- TiAgAl (Cmcm): r²SCAN mean Bader basin volume (Ti) 12.6 Å³, mean Bader basin volume (Ag) 20.5 Å³, mean Bader basin volume (Al) 15.9 Å³
- Sn₂PuTlI₈ (P2/m): r²SCAN+U mean Bader basin volume (Tl) 33.1 Å³, mean Bader basin volume (Pu) 23.4 Å³, mean Bader basin volume (Sn) 26.5 Å³, mean Bader basin volume (I) 52.5 Å³
- Na2CeSnCl8 (P2/m): r²SCAN+rVV10 mean Bader basin volume (Na) 9.2 Å³, mean Bader basin volume (Ce) 19.6 Å³, mean Bader basin volume (Sn) 18.0 Å³, mean Bader basin volume (Cl) 33.9 Å³
- Pd₉Fe₂Sb (P4/mmm): r²SCAN mean Bader basin volume (Fe) 10.9 Å³, mean Bader basin volume (Pd) 15.7 Å³, mean Bader basin volume (Sb) 16.9 Å³
- LiLaC₂O₆ (C2/c): r²SCAN mean Bader basin volume (Li) 3.0 Å³, mean Bader basin volume (La) 17.5 Å³, mean Bader basin volume (C) 3.1 Å³, mean Bader basin volume (O) 14.4 Å³
- IrMoNb₁₄ (P4/mmm): r²SCAN mean Bader basin volume (Nb) 16.9 Å³, mean Bader basin volume (Mo) 19.2 Å³, mean Bader basin volume (Ir) 23.3 Å³
- L10 PtCr: r²SCAN mean Bader basin volume (Cr) 10.1 Å³, mean Bader basin volume (Pt) 18.5 Å³
- Zn₁₂Cu₅La₂ (R3̄m): r²SCAN mean Bader basin volume (La) 21.9 Å³, mean Bader basin volume (Cu) 13.8 Å³, mean Bader basin volume (Zn) 15.2 Å³
- Pt₂SrSi₂ (P4/nmm): r²SCAN mean Bader basin volume (Sr) 16.6 Å³, mean Bader basin volume (Pt) 24.3 Å³, mean Bader basin volume (Si) 13.2 Å³
- AgInS2 (R-3m): r²SCAN mean Bader basin volume (Ag) 28.5 Å³, mean Bader basin volume (In) 15.0 Å³, mean Bader basin volume (S) 26.3 Å³
- C₃H₄N₆O₂ (P2₁/c): r²SCAN+rVV10 mean Bader basin volume (C) 7.1 Å³, mean Bader basin volume (H) 5.9 Å³, mean Bader basin volume (O) 15.6 Å³, mean Bader basin volume (N) 10.8 Å³
- WYCa₂O₆ (P2₁/c): r²SCAN+U mean Bader basin volume (Ca) 11.9 Å³, mean Bader basin volume (Y) 12.1 Å³, mean Bader basin volume (W) 9.6 Å³, mean Bader basin volume (O) 14.1 Å³